First-principles data

Task: estimate the r2SCAN+rVV10 with HSE06 band edges result for a cubic AgCl(100)/monoclinic Bi2Se3O10(110) heterostructure, coincidence cell 2.
Answer: valence band offset ΔEv (positive if lower in the substrate) 1.98 eV and conduction band offset ΔEc (positive if lower in the substrate) -0.356 eV

Task: estimate the r2SCAN+rVV10 with HSE06 band edges result for F-43m ZnSe(110) on R-3m CdCN2(01-12), fit 2.
Answer: valence band offset ΔEv (positive if lower in the substrate) -0.0904 eV and conduction band offset ΔEc (positive if lower in the substrate) -1.35 eV

Task: estimate the r2SCAN+rVV10 with HSE06 band edges result for a B2 TlCl(100)/tetragonal WO3(001) heterostructure.
Answer: valence band offset ΔEv (positive if lower in the substrate) 1.99 eV and conduction band offset ΔEc (positive if lower in the substrate) 2.60 eV

Task: estimate the r2SCAN+rVV10 with HSE06 band edges result for a rhombohedral NaInS2(10-14)/rhombohedral KLuS2(10-11) heterostructure.
Answer: valence band offset ΔEv (positive if lower in the substrate) -0.430 eV and conduction band offset ΔEc (positive if lower in the substrate) -0.909 eV

Q: What does r2SCAN+rVV10 with HSE06 band edges give for I-42d CuInS2(101) on I-42d CuAlSe2(101)?
A: The valence band offset ΔEv (positive if lower in the substrate) is 0.0435 eV and the conduction band offset ΔEc (positive if lower in the substrate) is -1.08 eV.

Task: estimate the r2SCAN+rVV10 with HSE06 band edges result for a B1 KF(100)/cubic LiCl(100) heterostructure.
Answer: valence band offset ΔEv (positive if lower in the substrate) -1.72 eV and conduction band offset ΔEc (positive if lower in the substrate) -1.22 eV

Q: What does r2SCAN+rVV10 with HSE06 band edges give for a cubic Li2S(110)/tetragonal Bi2O2Se(103) heterostructure?
A: The valence band offset ΔEv (positive if lower in the substrate) is -0.621 eV and the conduction band offset ΔEc (positive if lower in the substrate) is 2.76 eV.

Task: estimate the r2SCAN+rVV10 with HSE06 band edges result for a rhombohedral Sb2Te3(0001)/cubic Mg2Sn(111) heterostructure.
Answer: valence band offset ΔEv (positive if lower in the substrate) -0.782 eV and conduction band offset ΔEc (positive if lower in the substrate) -0.612 eV

Task: estimate the r2SCAN+rVV10 with HSE06 band edges result for an orthorhombic BiNbO4(010)/foordite SnNb2O6(100) heterostructure.
Answer: valence band offset ΔEv (positive if lower in the substrate) -1.61 eV and conduction band offset ΔEc (positive if lower in the substrate) 0.0489 eV

Q: What does r2SCAN+rVV10 with HSE06 band edges give for Fm-3m BaO(100) on P42/ncm AuBr(001)?
A: The valence band offset ΔEv (positive if lower in the substrate) is 1.12 eV and the conduction band offset ΔEc (positive if lower in the substrate) is 1.84 eV.

Q: What does r2SCAN+rVV10 with HSE06 band edges give for Pnma NaMgF3(010) on Pca21 ZrO2(210)?
A: The valence band offset ΔEv (positive if lower in the substrate) is -2.63 eV and the conduction band offset ΔEc (positive if lower in the substrate) is 1.48 eV.

Q: What does r2SCAN+rVV10 with HSE06 band edges give for a NaCl-type NaI(100)/cubic SnTe(100) heterostructure?
A: The valence band offset ΔEv (positive if lower in the substrate) is -2.40 eV and the conduction band offset ΔEc (positive if lower in the substrate) is 1.81 eV.

Task: estimate the r2SCAN+rVV10 with HSE06 band edges result for P-3m1 HfS2(0001) on F-43m BeSe(111)A.
Answer: valence band offset ΔEv (positive if lower in the substrate) -1.31 eV and conduction band offset ΔEc (positive if lower in the substrate) -2.80 eV

Q: What does r2SCAN+rVV10 with HSE06 band edges give for Pnma SrHfO3(010) on Pm-3m BaSnO3(100)?
A: The valence band offset ΔEv (positive if lower in the substrate) is 0.0612 eV and the conduction band offset ΔEc (positive if lower in the substrate) is 3.22 eV.

Q: What does r2SCAN+rVV10 with HSE06 band edges give for a tetragonal BiOCl(001)/tetragonal PbF4(001) heterostructure?
A: The valence band offset ΔEv (positive if lower in the substrate) is 3.01 eV and the conduction band offset ΔEc (positive if lower in the substrate) is 2.62 eV.

Task: estimate the r2SCAN+rVV10 with HSE06 band edges result for a rhombohedral NaErS2(0001)/rhombohedral KErS2(0001) heterostructure (remark: 4f levels left out).
Answer: valence band offset ΔEv (positive if lower in the substrate) -0.0237 eV and conduction band offset ΔEc (positive if lower in the substrate) -0.0845 eV

Q: What does r2SCAN+rVV10 with HSE06 band edges give for a tetragonal BiOCl(001)/tetragonal SnO(001) heterostructure?
A: The valence band offset ΔEv (positive if lower in the substrate) is -3.49 eV and the conduction band offset ΔEc (positive if lower in the substrate) is -0.372 eV.

Q: What does r2SCAN+rVV10 with HSE06 band edges give for a B3 AlSb(110)/cubic ScPdSb(110) heterostructure?
A: The valence band offset ΔEv (positive if lower in the substrate) is -1.12 eV and the conduction band offset ΔEc (positive if lower in the substrate) is 0.0298 eV.

Q: What does r2SCAN+rVV10 with HSE06 band edges give for a tetragonal AgAlS2(110)/cubic ZnS(110) heterostructure?
A: The valence band offset ΔEv (positive if lower in the substrate) is 0.250 eV and the conduction band offset ΔEc (positive if lower in the substrate) is 0.0381 eV.

Task: estimate the r2SCAN+rVV10 with HSE06 band edges result for an orthorhombic GeAsSe(001)/tetragonal ZnP2(001) heterostructure.
Answer: valence band offset ΔEv (positive if lower in the substrate) -0.662 eV and conduction band offset ΔEc (positive if lower in the substrate) -0.510 eV

Q: What does r2SCAN+rVV10 with HSE06 band edges give for Fm-3m NaCl(110) on P3121 Se(10-10)?
A: The valence band offset ΔEv (positive if lower in the substrate) is -2.23 eV and the conduction band offset ΔEc (positive if lower in the substrate) is 2.88 eV.

Task: estimate the r2SCAN+rVV10 with HSE06 band edges result for a cubic RbF(100)/orthorhombic K2S3(100) heterostructure.
Answer: valence band offset ΔEv (positive if lower in the substrate) -2.34 eV and conduction band offset ΔEc (positive if lower in the substrate) 3.04 eV

Q: What does r2SCAN+rVV10 with HSE06 band edges give for a cubic CaS(100)/orthorhombic CoAsS(010) heterostructure?
A: The valence band offset ΔEv (positive if lower in the substrate) is -0.0996 eV and the conduction band offset ΔEc (positive if lower in the substrate) is 1.51 eV.

Q: What does r2SCAN+rVV10 with HSE06 band edges give for Fm-3m RbCl(100) on Fm-3m CaO(100), fit 2?
A: The valence band offset ΔEv (positive if lower in the substrate) is -2.13 eV and the conduction band offset ΔEc (positive if lower in the substrate) is -1.15 eV.